[r²SCAN+rVV10] unsupported 5-cation-layer ZrO2 (211) slab cleaved from the antipolar Pbca phase, Miller indices referred to a 10.1 × 5.3 × 5.1 Å cell, under -1.5% biaxial strain, clean surfaces (remark: not checked against measurements): average bond length d_avg of surface O coordinated to 2 metal atoms = 1.99 angstrom, average net atomic charge (Bader) of surface oxygen with 2 cation neighbors = -1.26 e, average bond length d_avg of surface O coordinated to 3 metal atoms = 2.15 angstrom, average net atomic charge (Bader) of surface oxygen with 3 cation neighbors = -1.34 e, average bond length d_avg of surface O coordinated to 4 metal atoms = 2.18 angstrom, average net atomic charge (Bader) of surface oxygen with 4 cation neighbors = -1.35 e